[LDA] hexagonal LaNi₂Al₃ in P6/mmm, No. 191: enthalpy of formation = -0.6 eV atom⁻¹
[MACE-MPA-0+D3(BJ) (machine-learned potential)] BaCd2Pb3S6 in C2/m: enthalpy of formation = -0.9 eV atom⁻¹
[r²SCAN] tetragonal W₄GaGe in P4/mmm, No. 123: enthalpy of formation = 0.2 eV atom⁻¹
[vdW-DF-cx] rhombohedral Ge₂Se₃ in R3̄m, No. 166 (remark: doubtful: it includes the strain energy of another functional's geometry): enthalpy of formation = -0.2 eV atom⁻¹
[MS-PBEl] tetragonal Mo₂Ru₃RhSi₂ in I4mm, No. 107: enthalpy of formation = -0.4 eV atom⁻¹
[LDA] Ti3S5Te in P31m: enthalpy of formation = -1.3 eV atom⁻¹
[N12] Zn2TiPbO6 in R3: enthalpy of formation = -1.7 eV atom⁻¹
[N12] ZnNiO2 in Pmmm: enthalpy of formation = -1.0 eV atom⁻¹
[MACE-MPA-0 (machine-learned potential)] KYRuH6 in F-43m: enthalpy of formation = -0.4 eV atom⁻¹
[optB88-vdW] trigonal ZrSn₂S₃Se₃ in P3m1, No. 156: enthalpy of formation = -0.8 eV atom⁻¹
[OFR2] tetragonal TiRuPtAl in P4mm, No. 99: enthalpy of formation = -0.9 eV atom⁻¹
[r²SCAN] cubic Hf₄O in Pm3̄m, No. 221: enthalpy of formation = -1.1 eV atom⁻¹
[PET-OMAD-S+D3(BJ) (machine-learned potential)] tetragonal CsKCa₂Sb₂ in P4mm, No. 99: enthalpy of formation = -0.8 eV atom⁻¹
[r2SCAN+SOC] ScAl4As5 in I-4: enthalpy of formation = -0.7 eV atom⁻¹
[BEEF-vdW] tetragonal Ta₂Ge in I4/mmm, No. 139: enthalpy of formation = -0.1 eV atom⁻¹
[PET-OMat-S (machine-learned potential)] CaAgSb in F-43m: enthalpy of formation = -0.6 eV atom⁻¹
[r2SCAN+D3(BJ)] orthorhombic AuAlS₂ in Pccm, No. 49: enthalpy of formation = -0.9 eV atom⁻¹
[SCAN] MgRuGa in Pmmm: enthalpy of formation = -0.3 eV atom⁻¹
[PET-OMat-S (machine-learned potential)] BaSrFe4P2As2 in Amm2: enthalpy of formation = -0.7 eV atom⁻¹
[r2SCAN+rVV10] orthorhombic Cu₆SnTeSe₄S₄ in Imm2, No. 44: enthalpy of formation = -0.2 eV atom⁻¹
[LDA] monoclinic BaMg₂Pb₃S₆ in C2/m, No. 12 (remark: doubtful: it includes the strain energy of another functional's geometry): enthalpy of formation = -1.1 eV atom⁻¹
[MACE-MPA-0 (machine-learned potential)] monoclinic K₆Cd₃O in C2/m, No. 12: enthalpy of formation = -0.4 eV atom⁻¹
[PET-MAD-S 1.6 (machine-learned potential)] BaCu2SiSe2Te2 in C2: enthalpy of formation = -0.7 eV atom⁻¹
[r²SCAN] monoclinic RbLiMgO₂ in C2/m, No. 12: enthalpy of formation = -2.1 eV atom⁻¹
[GGA-PBEsol] tetragonal RbK₃Se₂ in P4̄m2, No. 115: enthalpy of formation = -1.1 eV atom⁻¹
[vdW-DF-C09] cubic LiBa₂RuO₆ in Fm3̄m, No. 225 (remark: doubtful: it includes the strain energy of another functional's geometry): enthalpy of formation = -2.3 eV atom⁻¹
[HSE] tetragonal Nb₇V in I4/mmm, No. 139 (remark: doubtful: it includes the strain energy of another functional's geometry): enthalpy of formation = 0.0 eV atom⁻¹
[r²SCAN] tetragonal Mg₂SnSiP₄ in I4̄, No. 82: enthalpy of formation = -0.5 eV atom⁻¹
[AM05] rhombohedral FrKI₂ in R3̄m, No. 166: enthalpy of formation = -1.5 eV atom⁻¹
[WC] chalcopyrite magnesium silicon diphosphide: enthalpy of formation = -0.4 eV atom⁻¹
[GGA-PBEsol] orthorhombic CuSb₂ in Pnnm, No. 58: enthalpy of formation = 0.1 eV atom⁻¹
[optB88-vdW] AgAuAs2O4 in Pm: enthalpy of formation = -0.8 eV atom⁻¹